Task: estimate the PBEsol result for a freestanding sheet of PtSTe.
Answer: CBM depth below vacuum 4.42 eV